First-principles data

Formula & Space group & System & measured & Functional & Remark & Result \\
\hline
rhombohedral CoNiSi$_4$(11-20) slab & R-3m & 5.7 Å thick layer & - & DFT-LDA & - & work function 5.06 eV \\
monoclinic HfO$_4$W(100) slab & P2$_1$ & 9.8 Å thick layer & - & SevenNet-0 (machine-learned potential) & - & specific surface energy 1.28 J m⁻² \\
trigonal C$_4$Si$_3$Ti(11-20) slab & P3m1 & 7.8 Å thick layer & - & DFT-LDA & - & VBM depth below vacuum 4.91 eV \\
AsCdPt5 & P4/mmm & phosphorus-for-arsenic substitution (P_As), 1 out of 4 & - & WC & doubtful & density of states within about 0.4 eV of the Fermi energy 0.430 states/eV per atom \\
orthorhombic PtSn$_4$(001) slab & Ccce & 9.8 Å thick layer & - & DFT-LDA & - & density of states within about 0.2 eV of the Fermi energy 0.545 states/eV per atom \\
tetragonal SnF$_4$ (tin(IV) fluoride) & I4/mmm & nanosheet, 2-layer-thick film & - & PBE+D3(BJ) & - & energy of cleavage 0.31 J m⁻² \\
hexagonal MoSSe & P6$_3$mc & nanosheet, number of layers: 1 & - & optB88-vdW & - & directionally averaged hole effective mass (harmonic mean) 0.699 m_e \\
monoclinic I$_2$O$_6$S & C2/c & nanosheet, number of layers: 1 & - & DFT (PBEsol) & doubtful: it includes the strain energy of another functional's geometry & heat of formation -0.84 eV per atom \\
tetragonal ordered PbSe$_{0.5}$Te$_{0.5}$ & P4mm & - & - & r2SCAN meta-GGA & - & lattice constant a 4.502 Å; unit-cell edge length c 6.455 Å \\
triclinic MoSi$_8$TiW$_2$ & P-1 & - & - & SCAN & - & density of states within about 0.4 eV of the Fermi energy 0.273 states/eV per atom \\
HgZnS2 & P3m1 & In substituting for Zn, 1 in 9 & - & MACE-MPA-0 (machine-learned potential) & - & substitution energy E$_{sub}$ 0.44 eV \\
orthorhombic B$_2$FeW$_2$ & Immm & - & - & DFT (PBE) & - & density of states within about 0.4 eV of the Fermi energy 0.590 states/eV per atom \\
monoclinic AsNb$_3$P$_3$Ta & Cm & Ge$_{\mathrm{P}}$ (site 3 of 3), site fraction 1/9 & - & r²SCAN+D3(BJ)-ATM & doubtful: it includes the strain energy of another functional's geometry & substitution energy E$_{sub}$ 1.95 eV \\
zinc blende beryllium sulfide & F-43m & - & band gap = 5.5 eV & HSE06 hybrid DFT & - & calculated largest eigenvalue gap in the neighborhood of the Fermi level 4.095 eV; calculated energy gap between occupied and unoccupied states 4.095 eV \\
orthorhombic FeB (iron monoboride) & Pnma & (001) facet, 5.9 Å thick layer & - & DFT (PBEsol) & - & magnetic moment per atom 0.86 μB/atom \\
BaZnPF & P4/nmm & neutral F vacancy, 32-atom cell, from the pure elements & - & DFT (PBE) & doubtful & ΔE$_f$ 5.67 eV \\
H2LiNO3 & P21/c & atomically thin sheet, 2L & - & rev-vdW-DF2 & - & CBM depth below vacuum 3.38 eV \\
CsSnICl2 & P4/mmm & - & - & DFT (PBEsol) & - & incompressibility 23 GPa \\
rhombohedral CdPbSSe & R3m & - & - & DFT (PBE) & - & lattice constant a 4.240 Å; unit-cell edge length c 22.85 Å; crystallographic density D$_x$ 6.030 g/cm3; average nearest-neighbor distance 2.654 Å; minimum distance between any two atoms 2.550 Å \\
RbCuTe & P4/nmm & (100) surface, 11.8 Å film & - & r2SCAN meta-GGA & doubtful: it includes the strain energy of another functional's geometry & specific surface energy 0.18 J m⁻² \\
Mn4Al11 & P-1 & Mo substituting for Mn (site 1 of 2), 1 in 8 & - & MACE-MPA-0 (machine-learned potential) & - & substitution energy E$_{sub}$ 0.11 eV \\
trigonal N$_3$Ti$_2$Zr(10-10) slab & P-3m1 & 5.3 Å thick layer & - & DFT (PBEsol) & - & density of states within about 0.2 eV of the Fermi energy 0.539 states/eV per atom \\
YAlO3 & R-3 & - & YAlO3 (perovskite, Pnma): formation enthalpy = -1813.4 kJ/mol (298 K) & DFT-LDA & doubtful: it includes the strain energy of another functional's geometry & heat of formation -3.56 eV per atom \\
bcc indium(110) slab & - & 13.5 Å thick layer & - & optB88-vdW & doubtful & density of states within about 0.2 eV of the Fermi energy 0.553 states/eV per atom \\
orthorhombic Ta$_2$O$_5$ (tantalum pentoxide) & Cmmm & (010) facet, 6.5 Å thick layer & Ta2O5 (phase not stated): electron affinity = 3.3 eV & DFT (PBEsol) & - & CBM depth below vacuum 3.73 eV \\
ThMnSe3 & Cmcm & - & - & optB88-vdW & not the ground state & density of states within about 0.4 eV of the Fermi energy 0.258 states/eV per atom; spin polarization near E$_F$ 25.03 %; highest spin moment of any atom 4.094 μ_B \\
Cd2SSe & P3m1 & - & - & r²SCAN+D4 & doubtful: it includes the strain energy of another functional's geometry & heat of formation -0.77 eV per atom \\
trigonal MoN$_2$V(10-10) slab & P-3m1 & 4.9 Å thick layer & - & DFT-LDA & - & work function 4.67 eV \\
tetragonal AlBP$_2$ & P-4m2 & - & - & DFT-LDA & doubtful: the cell and its end members may not have kept one structure & alloy formation enthalpy from the F-43m parent compounds AlP and BP 263.3 meV atom⁻¹ \\
Ag4TiS4 & I-42m & (100) surface, 11.8 Å film & - & DFT (PBE) & - & calculated E$_g$ 0.89 eV \\
germanium disulfide-II(110) slab & - & 7.9 Å thick layer & - & PBEsol+D3(BJ) & - & CBM depth below vacuum 4.42 eV \\
hexagonal ordered Ta$_{0.5}$Nb$_{0.5}$C(11-20) slab & P-6m2 & 5.6 Å thick layer & - & revPBE & doubtful: it includes the strain energy of another functional's geometry & specific surface energy 1.89 J m⁻² \\